| Compound | Case | Theory | Remark | Result |
|---|---|---|---|---|
| gaseous SeMeBr | name: bromo(methyl)selenium | G0W0@ωB97X-D3(BJ)//ωB97X-D3(BJ) | not checked against measurements | binding energy of occupied level 7, counted from the highest, with levels of like energy grouped 20.4 eV; binding energy of occupied level 8, counted from the highest, with levels of like energy grouped 23.6 eV; binding energy of occupied level 9, counted from the highest, with levels of like energy grouped 25.3 eV |
| gaseous GeH3(NHtBu) | name: (tert-butylamino)germane | G0W0@ωB97X-D3(BJ)//ωB97X-D3(BJ) | - | binding energy of occupied level 7, counted from the highest, with levels of like energy grouped 13.2 eV; binding energy of occupied level 8, counted from the highest, with levels of like energy grouped 13.3 eV; binding energy of occupied level 9, counted from the highest, with levels of like energy grouped 14.0 eV; binding energy of occupied level 10, counted from the highest, with levels of like energy grouped 14.3 eV; binding energy of occupied level 11, counted from the highest, with levels of like energy grouped 15.3 eV; binding energy of occupied level 12, counted from the highest, with levels of like energy grouped 16.1 eV |
| gaseous Sb(vinyl)2 | name: divinylantimony | G0W0@ωB97X-D3(BJ)//ωB97X-D3(BJ) | not checked against measurements | binding energy of occupied level 7, counted from the highest, with levels of like energy grouped 10.9 eV; binding energy of occupied level 8, counted from the highest, with levels of like energy grouped 11.1 eV; binding energy of occupied level 9, counted from the highest, with levels of like energy grouped 13.9 eV; binding energy of occupied level 10, counted from the highest, with levels of like energy grouped 13.9 eV; binding energy of occupied level 11, counted from the highest, with levels of like energy grouped 15.3 eV; binding energy of occupied level 12, counted from the highest, with levels of like energy grouped 15.8 eV |
| gaseous GeCl3(SMe) | name: trichloro(methanethiolato)germane | G0W0@ωB97X-D3(BJ)//ωB97X-D3(BJ) | - | binding energy of occupied level 7, counted from the highest, with levels of like energy grouped 13.8 eV; binding energy of occupied level 8, counted from the highest, with levels of like energy grouped 14.5 eV; binding energy of occupied level 9, counted from the highest, with levels of like energy grouped 15.8 eV; binding energy of occupied level 10, counted from the highest, with levels of like energy grouped 17.9 eV |
| gaseous Co(allyl)(CO)2 | name: (allyl)dicarbonylcobalt | G0W0@ωB97X-D3(BJ)//ωB97X-D3(BJ) | not checked against measurements | binding energy of occupied level 7, counted from the highest, with levels of like energy grouped 14.6 eV; binding energy of occupied level 8, counted from the highest, with levels of like energy grouped 15.0 eV; binding energy of occupied level 9, counted from the highest, with levels of like energy grouped 15.6 eV; binding energy of occupied level 10, counted from the highest, with levels of like energy grouped 15.8 eV; binding energy of occupied level 11, counted from the highest, with levels of like energy grouped 16.7 eV; binding energy of occupied level 12, counted from the highest, with levels of like energy grouped 18.6 eV |
| gaseous AsH(NH2) | name: amidohydridoarsenic | G0W0@ωB97X-D3(BJ)//ωB97X-D3(BJ) | not checked against measurements | binding energy of occupied level 7, counted from the highest, with levels of like energy grouped 17.2 eV; binding energy of occupied level 8, counted from the highest, with levels of like energy grouped 19.1 eV; binding energy of occupied level 9, counted from the highest, with levels of like energy grouped 19.9 eV; binding energy of occupied level 10, counted from the highest, with levels of like energy grouped 27.2 eV |
| gaseous Mo(O2CH)2 | name: bis(formato)molybdenum | G0W0@ωB97X-D3(BJ)//ωB97X-D3(BJ) | not checked against measurements | binding energy of occupied level 7, counted from the highest, with levels of like energy grouped 12.4 eV; binding energy of occupied level 8, counted from the highest, with levels of like energy grouped 13.1 eV; binding energy of occupied level 9, counted from the highest, with levels of like energy grouped 15.7 eV; binding energy of occupied level 10, counted from the highest, with levels of like energy grouped 16.0 eV; binding energy of occupied level 11, counted from the highest, with levels of like energy grouped 16.5 eV; binding energy of occupied level 12, counted from the highest, with levels of like energy grouped 16.8 eV |
| gaseous Sc(OH)3 | name: trihydroxoscandium | G0W0@ωB97X-D3(BJ)//ωB97X-D3(BJ) | not checked against measurements | binding energy of occupied level 7, counted from the highest, with levels of like energy grouped 39.2 eV |
| gaseous ReF | name: rhenium monofluoride | G0W0@ωB97X-D3(BJ)//ωB97X-D3(BJ) | not checked against measurements; a ground state's spin is unsure | binding energy of occupied level 7, counted from the highest, with levels of like energy grouped 16.0 eV; binding energy of occupied level 8, counted from the highest, with levels of like energy grouped 35.9 eV |
| gaseous BH(PH3) | name: hydrido(phosphine)boron | G0W0@ωB97X-D3(BJ)//ωB97X-D3(BJ) | not checked against measurements | binding energy of occupied level 7, counted from the highest, with levels of like energy grouped 15.3 eV; binding energy of occupied level 8, counted from the highest, with levels of like energy grouped 15.4 eV; binding energy of occupied level 9, counted from the highest, with levels of like energy grouped 16.6 eV; binding energy of occupied level 10, counted from the highest, with levels of like energy grouped 22.5 eV |
| gaseous SiF(NMe2)3 | name: tris(dimethylamino)fluorosilane | G0W0@ωB97X-D3(BJ)//ωB97X-D3(BJ) | - | binding energy of occupied level 7, counted from the highest, with levels of like energy grouped 15.1 eV; binding energy of occupied level 8, counted from the highest, with levels of like energy grouped 15.2 eV; binding energy of occupied level 9, counted from the highest, with levels of like energy grouped 15.4 eV; binding energy of occupied level 10, counted from the highest, with levels of like energy grouped 15.6 eV; binding energy of occupied level 11, counted from the highest, with levels of like energy grouped 16.4 eV; binding energy of occupied level 12, counted from the highest, with levels of like energy grouped 16.5 eV |
| gaseous Ge(OMe)4 | name: tetramethoxygermane | G0W0@ωB97X-D3(BJ)//ωB97X-D3(BJ) | - | binding energy of occupied level 7, counted from the highest, with levels of like energy grouped 15.6 eV; binding energy of occupied level 8, counted from the highest, with levels of like energy grouped 16.4 eV; binding energy of occupied level 9, counted from the highest, with levels of like energy grouped 18.4 eV |
| gaseous BMe2(tBu) | name: (tert-butyl)dimethylborane | G0W0@ωB97X-D3(BJ)//ωB97X-D3(BJ) | - | binding energy of occupied level 7, counted from the highest, with levels of like energy grouped 14.0 eV; binding energy of occupied level 8, counted from the highest, with levels of like energy grouped 14.3 eV; binding energy of occupied level 9, counted from the highest, with levels of like energy grouped 14.7 eV; binding energy of occupied level 10, counted from the highest, with levels of like energy grouped 15.1 eV; binding energy of occupied level 11, counted from the highest, with levels of like energy grouped 16.0 eV; binding energy of occupied level 12, counted from the highest, with levels of like energy grouped 18.5 eV |
| gaseous AsMe2(OSiMe3) | name: dimethyl(trimethylsiloxy)arsine | G0W0@ωB97X-D3(BJ)//ωB97X-D3(BJ) | - | binding energy of occupied level 7, counted from the highest, with levels of like energy grouped 12.8 eV; binding energy of occupied level 8, counted from the highest, with levels of like energy grouped 13.5 eV; binding energy of occupied level 9, counted from the highest, with levels of like energy grouped 13.9 eV; binding energy of occupied level 10, counted from the highest, with levels of like energy grouped 14.3 eV; binding energy of occupied level 11, counted from the highest, with levels of like energy grouped 14.4 eV; binding energy of occupied level 12, counted from the highest, with levels of like energy grouped 14.7 eV |
| gaseous AlF2 | name: aluminium difluoride | G0W0@ωB97X-D3(BJ)//ωB97X-D3(BJ) | not checked against measurements | binding energy of occupied level 7, counted from the highest, with levels of like energy grouped 36.3 eV |
| gaseous YCl2(NEtMe) | name: dichloro(ethylmethylamido)yttrium | G0W0@ωB97X-D3(BJ)//ωB97X-D3(BJ) | not checked against measurements | binding energy of occupied level 7, counted from the highest, with levels of like energy grouped 12.8 eV; binding energy of occupied level 8, counted from the highest, with levels of like energy grouped 13.0 eV; binding energy of occupied level 9, counted from the highest, with levels of like energy grouped 13.8 eV; binding energy of occupied level 10, counted from the highest, with levels of like energy grouped 14.8 eV; binding energy of occupied level 11, counted from the highest, with levels of like energy grouped 15.4 eV; binding energy of occupied level 12, counted from the highest, with levels of like energy grouped 15.8 eV |
| gaseous W(CO)4(OH2) | name: aquatetracarbonyltungsten | G0W0@ωB97X-D3(BJ)//ωB97X-D3(BJ) | not checked against measurements | binding energy of occupied level 7, counted from the highest, with levels of like energy grouped 14.5 eV; binding energy of occupied level 8, counted from the highest, with levels of like energy grouped 15.3 eV; binding energy of occupied level 9, counted from the highest, with levels of like energy grouped 15.6 eV; binding energy of occupied level 10, counted from the highest, with levels of like energy grouped 17.6 eV; binding energy of occupied level 11, counted from the highest, with levels of like energy grouped 18.2 eV; binding energy of occupied level 12, counted from the highest, with levels of like energy grouped 18.2 eV |
| gaseous CrI | name: chromium monoiodide | G0W0@ωB97X-D3(BJ)//ωB97X-D3(BJ) | not checked against measurements | binding energy of occupied level 7, counted from the highest, with levels of like energy grouped 10.0 eV; binding energy of occupied level 8, counted from the highest, with levels of like energy grouped 19.5 eV |
| gaseous MoO(NH2) | name: amidooxomolybdenum | G0W0@ωB97X-D3(BJ)//ωB97X-D3(BJ) | not checked against measurements | binding energy of occupied level 7, counted from the highest, with levels of like energy grouped 12.2 eV; binding energy of occupied level 8, counted from the highest, with levels of like energy grouped 12.5 eV; binding energy of occupied level 9, counted from the highest, with levels of like energy grouped 12.6 eV; binding energy of occupied level 10, counted from the highest, with levels of like energy grouped 12.8 eV; binding energy of occupied level 11, counted from the highest, with levels of like energy grouped 12.8 eV; binding energy of occupied level 12, counted from the highest, with levels of like energy grouped 14.3 eV |
| gaseous SiOBr2 | name: dibromooxosilicon | G0W0@ωB97X-D3(BJ)//ωB97X-D3(BJ) | - | binding energy of occupied level 7, counted from the highest, with levels of like energy grouped 13.4 eV; binding energy of occupied level 8, counted from the highest, with levels of like energy grouped 14.4 eV; binding energy of occupied level 9, counted from the highest, with levels of like energy grouped 17.0 eV |
| gaseous NiH(iPr-amd) | name: (N,N'-diisopropylacetamidinato)hydridonickel | G0W0@ωB97X-D3(BJ)//ωB97X-D3(BJ) | not checked against measurements | binding energy of occupied level 7, counted from the highest, with levels of like energy grouped 10.6 eV; binding energy of occupied level 8, counted from the highest, with levels of like energy grouped 10.6 eV; binding energy of occupied level 9, counted from the highest, with levels of like energy grouped 10.8 eV; binding energy of occupied level 10, counted from the highest, with levels of like energy grouped 11.2 eV; binding energy of occupied level 11, counted from the highest, with levels of like energy grouped 11.4 eV; binding energy of occupied level 12, counted from the highest, with levels of like energy grouped 11.7 eV |
| gaseous RuCpEt(CO) | name: carbonyl(cyclopentadienyl)(ethyl)ruthenium | G0W0@ωB97X-D3(BJ)//ωB97X-D3(BJ) | not checked against measurements | binding energy of occupied level 7, counted from the highest, with levels of like energy grouped 12.7 eV; binding energy of occupied level 8, counted from the highest, with levels of like energy grouped 13.2 eV; binding energy of occupied level 9, counted from the highest, with levels of like energy grouped 13.7 eV; binding energy of occupied level 10, counted from the highest, with levels of like energy grouped 13.9 eV; binding energy of occupied level 11, counted from the highest, with levels of like energy grouped 14.2 eV; binding energy of occupied level 12, counted from the highest, with levels of like energy grouped 14.6 eV |
| gaseous IrF(CO)2 | name: dicarbonylfluoroiridium | G0W0@ωB97X-D3(BJ)//ωB97X-D3(BJ) | not checked against measurements | binding energy of occupied level 7, counted from the highest, with levels of like energy grouped 15.2 eV; binding energy of occupied level 8, counted from the highest, with levels of like energy grouped 16.2 eV; binding energy of occupied level 9, counted from the highest, with levels of like energy grouped 16.7 eV; binding energy of occupied level 10, counted from the highest, with levels of like energy grouped 17.1 eV; binding energy of occupied level 11, counted from the highest, with levels of like energy grouped 17.6 eV; binding energy of occupied level 12, counted from the highest, with levels of like energy grouped 18.0 eV |
| gaseous tBuCl | name: tert-butyl chloride | G0W0@ωB97X-D3(BJ)//ωB97X-D3(BJ) | - | binding energy of occupied level 7, counted from the highest, with levels of like energy grouped 16.1 eV; binding energy of occupied level 8, counted from the highest, with levels of like energy grouped 18.5 eV |
| gaseous Ir(PF3)4 | name: tetrakis(trifluorophosphine)iridium | G0W0@ωB97X-D3(BJ)//ωB97X-D3(BJ) | not checked against measurements | binding energy of occupied level 7, counted from the highest, with levels of like energy grouped 13.6 eV; binding energy of occupied level 8, counted from the highest, with levels of like energy grouped 13.8 eV; binding energy of occupied level 9, counted from the highest, with levels of like energy grouped 14.7 eV; binding energy of occupied level 10, counted from the highest, with levels of like energy grouped 15.0 eV; binding energy of occupied level 11, counted from the highest, with levels of like energy grouped 15.7 eV; binding energy of occupied level 12, counted from the highest, with levels of like energy grouped 15.8 eV |
| gaseous AlO2 | name: aluminium dioxide | G0W0@ωB97X-D3(BJ)//ωB97X-D3(BJ) | not checked against measurements | binding energy of occupied level 7, counted from the highest, with levels of like energy grouped 16.0 eV; binding energy of occupied level 8, counted from the highest, with levels of like energy grouped 16.2 eV; binding energy of occupied level 9, counted from the highest, with levels of like energy grouped 26.8 eV; binding energy of occupied level 10, counted from the highest, with levels of like energy grouped 29.9 eV; binding energy of occupied level 11, counted from the highest, with levels of like energy grouped 32.0 eV |
| gaseous SiFI2 | name: fluorodiiodosilyl radical | G0W0@ωB97X-D3(BJ)//ωB97X-D3(BJ) | not checked against measurements | binding energy of occupied level 7, counted from the highest, with levels of like energy grouped 12.2 eV; binding energy of occupied level 8, counted from the highest, with levels of like energy grouped 14.4 eV; binding energy of occupied level 9, counted from the highest, with levels of like energy grouped 14.9 eV; binding energy of occupied level 10, counted from the highest, with levels of like energy grouped 16.3 eV; binding energy of occupied level 11, counted from the highest, with levels of like energy grouped 18.6 eV; binding energy of occupied level 12, counted from the highest, with levels of like energy grouped 21.6 eV |
| gaseous SnMe2I | name: iododimethyltin | G0W0@ωB97X-D3(BJ)//ωB97X-D3(BJ) | not checked against measurements | binding energy of occupied level 7, counted from the highest, with levels of like energy grouped 10.7 eV; binding energy of occupied level 8, counted from the highest, with levels of like energy grouped 11.0 eV; binding energy of occupied level 9, counted from the highest, with levels of like energy grouped 14.4 eV; binding energy of occupied level 10, counted from the highest, with levels of like energy grouped 14.6 eV; binding energy of occupied level 11, counted from the highest, with levels of like energy grouped 14.7 eV; binding energy of occupied level 12, counted from the highest, with levels of like energy grouped 15.3 eV |
| gaseous RuMeCl | name: chloro(methyl)ruthenium | G0W0@ωB97X-D3(BJ)//ωB97X-D3(BJ) | not checked against measurements; a ground state's spin is unsure | binding energy of occupied level 7, counted from the highest, with levels of like energy grouped 11.4 eV; binding energy of occupied level 8, counted from the highest, with levels of like energy grouped 12.2 eV; binding energy of occupied level 9, counted from the highest, with levels of like energy grouped 12.7 eV; binding energy of occupied level 10, counted from the highest, with levels of like energy grouped 12.8 eV; binding energy of occupied level 11, counted from the highest, with levels of like energy grouped 13.9 eV; binding energy of occupied level 12, counted from the highest, with levels of like energy grouped 14.1 eV |
| gaseous AlMe(SH) | name: methyl(sulfanyl)aluminium | G0W0@ωB97X-D3(BJ)//ωB97X-D3(BJ) | not checked against measurements | binding energy of occupied level 7, counted from the highest, with levels of like energy grouped 14.1 eV; binding energy of occupied level 8, counted from the highest, with levels of like energy grouped 14.5 eV; binding energy of occupied level 9, counted from the highest, with levels of like energy grouped 22.1 eV; binding energy of occupied level 10, counted from the highest, with levels of like energy grouped 22.2 eV |
| gaseous BClBr2 | name: dibromochloroborane | G0W0@ωB97X-D3(BJ)//ωB97X-D3(BJ) | - | binding energy of occupied level 7, counted from the highest, with levels of like energy grouped 17.4 eV |
| gaseous Ni(EtCp)2 | name: bis(ethylcyclopentadienyl)nickel | G0W0@ωB97X-D3(BJ)//ωB97X-D3(BJ) | not checked against measurements | binding energy of occupied level 7, counted from the highest, with levels of like energy grouped 9.8 eV; binding energy of occupied level 8, counted from the highest, with levels of like energy grouped 10.3 eV; binding energy of occupied level 9, counted from the highest, with levels of like energy grouped 11.8 eV; binding energy of occupied level 10, counted from the highest, with levels of like energy grouped 11.9 eV; binding energy of occupied level 11, counted from the highest, with levels of like energy grouped 12.0 eV; binding energy of occupied level 12, counted from the highest, with levels of like energy grouped 12.1 eV |